First-principles data

[r2SCAN] Hf2Al3 (P4/m, tetragonal): shear modulus = 82.1 GPa, tensile modulus = 199 GPa, Poisson's ratio σ = 0.21, density = 8.08 g cm⁻³, K = 114 GPa, universal anisotropy index (5G_V/GR + KV/KR − 6) = 0.33; vs measured: Hf2Al3 (Fdd2): density = 8.036 g/cm³ (X-ray)
[r2SCAN] anti-ThCr2Si2-type Ho2BiO2: oxygen 2p occupation number per atom = 4.8, barycentre of the filled part of the O 2p band referenced to the Fermi energy = -4.99 eV